Crystal; Space group; System; Functional; Remark; E_form (EF at midgap) [eV]
Sc2GeTe4; C2/m; interstitial scandium (Sc_i), in the growth regime where the defect forms most readily; r2SCAN+rVV10 with HSE06 band edges; further charges may be stable; 1.36